Calculated properties

amorphous In-Ga oxide (In:Ga = 3:1), In atom (with a share of the trapped electrons; neighbours O at 2.15, 2.17, 2.21 and 2.27 Å; nearest metal In at 3.02 Å; 1.74 Å from the defect) at an O vacancy holding one H (charge -1; as H on metal; the missing O was bonded to 4 In; nearest metals In at 1.7 Å, In at 2.3 Å, In at 2.4 Å, In at 2.7 Å and In at 3.2 Å) by DFT (r2SCAN) (remark: such values missed their lab check, which had only other elements; a learned potential made the glass; it may ionize in a larger cell; metals trap two of the electrons, and in HSE06 such forms are almost never as stable as charge +1) → quadrupole coupling C_Q of ¹¹⁵In -223 MHz, field-gradient asymmetry η 0.64
amorphous phase of In-Ga-Zn-O with 10:1:1 cation stoichiometry, In atom (bonded to 5 O; 3.83 Å from the defect) at an O vacancy with one H 2.5 Å away (charge -1; as H on metal; the missing O was bonded to 2 In and 1 Ga; the metals nearest to the vacant site are In at 1.4 Å, Ga at 1.6 Å, In at 2.2 Å, In at 3.2 Å and In at 3.5 Å) by LAK on r2SCAN geometries (remark: such values missed their lab check, which had only other elements; a learned potential made the glass; metals trap two of the electrons, and in HSE06 such forms are almost never as stable as charge +1) → quadrupole coupling C_Q of ¹¹⁵In 183 MHz
amorphous phase of In-Ga-Zn-O with 3:1:1 cation stoichiometry, In atom (bonded to 6 O at 2.09 to 2.54 Å), quenched sample no. 8, free of defects by r2SCAN with semicore states (remark: such values missed their lab check, which had only other elements; a learned potential made the glass; the sign means little, as η is near 1) → quadrupole coupling C_Q of ¹¹⁵In 209 MHz
a-In-Zn-O (cation ratio In:Zn = 5:1), In atom (bonded to 5 O; 3.90 Å from the defect) at an O vacancy holding two H (charge 0; as two H on metals; the missing O was bonded to 3 In; nearest metals In at 2.0 Å, In at 2.1 Å, In at 2.2 Å, In at 3.3 Å and Zn at 3.3 Å) by LAK on r2SCAN geometries (remark: such values missed their lab check, which had only other elements; a learned potential made the glass) → quadrupole coupling C_Q of ¹¹⁵In 237 MHz
a-In-Zn-O (cation ratio In:Zn = 1:2), In atom (bonded to 5 O; to 6 O without the defect; 2.23 Å from the defect) at an O vacancy (charge +2; the missing O was bonded to 2 In and 2 Zn; nearest metals Zn at 1.7 Å, In at 2.2 Å, In at 2.3 Å, Zn at 2.9 Å and Zn at 3.2 Å) by HSE06 on r2SCAN geometries (remark: such values missed their lab check, which had only other elements; a learned potential made the glass) → quadrupole coupling C_Q of ¹¹⁵In 231 MHz
amorphous phase of In-Ga-Zn-O with 3:2:1 cation stoichiometry, In atom (bonded to 5 O; to 6 O without the defect; 3.79 Å from the defect) at an O vacancy holding two H (charge 0; as two H on metals; the missing O was bonded to 2 In and 2 Ga; nearest metals Ga at 1.6 Å, Ga at 1.9 Å, In at 2.9 Å, In at 3.4 Å and In at 3.5 Å) by HSE06 on r2SCAN geometries (remark: such values missed their lab check, which had only other elements; a learned potential made the glass; includes a lasting rearrangement of the glass) → quadrupole coupling C_Q of ¹¹⁵In 272 MHz
amorphous In-Ga-Zn oxide (In:Ga:Zn = 4:1:1), In atom (bonded to 5 O at 2.05 to 2.23 Å), defect-free, quenched sample 7 by r2SCAN with semicore states (remark: such values missed their lab check, which had only other elements; a learned potential made the glass) → quadrupole coupling C_Q of ¹¹⁵In 325 MHz
amorphous In-Ga oxide (In:Ga = 1:2), In atom (neighbours O at 2.11, 2.17, 2.23, 2.27 and 2.35 Å; H at 1.85 Å; nearest metal Ga at 3.06 Å; 1.85 Å from the defect) at interstitial H (charge -1; as H on metal; nearest metals In at 1.8 Å, In at 2.0 Å, Ga at 2.7 Å, Ga at 2.9 Å and Ga at 3.0 Å) by DFT (r2SCAN) (remark: such values missed their lab check, which had only other elements; a learned potential made the glass; usually not the lowest form at this charge) → quadrupole coupling C_Q of ¹¹⁵In 275 MHz, field-gradient asymmetry η 0.69